1. MoSnS3Se (space group C2/m): mBEEF (remark: doubtful: it includes the strain energy of another functional's geometry) formation enthalpy -0.35 eV atom⁻¹